We ran PET-MAD-S 1.6+D3(BJ) (machine-learned potential) on ZrS2 (P21/c) and found that its total energy with respect to the P42/nmc structure is -179.2 meV atom⁻¹. We ran PBE on Zn₂Pb₂SeTe₃ (Pmmm) (on the lattice of Pb2Sn2SeTe3) and found that its density of electronic states g(E) within roughly 0.2 eV on either side of the Fermi level is 0.364 states/eV per atom. When Al8P7As (Cm) (+1% biaxial strain in the (010) plane) is calculated with PBEsol, the longest Al bond length in the first coordination shell is 2.635 angstrom and the ε⊥ (normal to the (010) plane) is -0.586 %. When Pb2ZrSnO6 (P4/mmm) is calculated with PBE, the electron effective mass m* is 0.26 m_e. When ordered Sc₀.₂₅Ga₀.₇₅N (Pm-3m) (+1.5% biaxial strain in the (110) plane) is calculated with PBE, the strain-induced change in total energy is 6.135 meV atom⁻¹ and the mean in-plane normal stress in the tension-positive convention is 6.648 GPa. We ran PBEsol on Cs₄SeS₄ (P-43m) (+4.5% biaxial strain in the (111) plane) and found that its a is 7.035 angstrom, its ρ_calc is 3.541 g/cm3, its mean nearest-neighbor separation is 2.879 angstrom, its minimum distance from Cs to its nearest neighbors is 3.437 angstrom, its longest Cs bond length in the first coordination shell is 3.852 angstrom and its ε⊥ (normal to the (111) plane) is -4.110 %. When a two-dimensional (2D) nanosheet of NiCoO₄ is calculated with PBEsol, the work function is 7.62 eV. When CsCl-type InRh is calculated with PBE (remark: doubtful), the average band velocity magnitude at EF is 3.750 10⁵ m/s.